First-principles data

Nb4N5(110) surface (space group I4/m), 14.5 Å film by r2SCAN meta-GGA -> DOS within ~0.2 eV of EF 0.178 states/eV per atom
MgSc2Br6 (space group C2/m), sheet, 2 layers by rVV10 -> DOS within ~0.2 eV of EF 0.684 states/eV per atom
TiNi5Cu2(100) surface (space group I4/mmm), 9.0 Å film by HSE06 hybrid DFT -> DOS within ~0.2 eV of EF 0.315 states/eV per atom
Ti2Ga5(100) surface (space group P4/mbm), 9.0 Å film by r2SCAN+SOC -> DOS within ~0.2 eV of EF 0.744 states/eV per atom
Pt8PdAl2 (space group C2/m), (001) surface, 11.9 Å film by r2SCAN meta-GGA -> DOS within ~0.2 eV of EF 0.784 states/eV per atom
BaSr2Mg2In2 (space group R-3m), (11-20) surface, 10.4 Å film by r2SCAN+SOC -> DOS within ~0.2 eV of EF 0.590 states/eV per atom
BaPd4B(001) surface (space group Pnma), 11.9 Å film by HSE06 hybrid DFT -> DOS within ~0.2 eV of EF 0.180 states/eV per atom
TiPtAu (space group P4/nmm) by r2SCAN+rVV10 -> DOS within ~0.2 eV of EF 0.390 states/eV per atom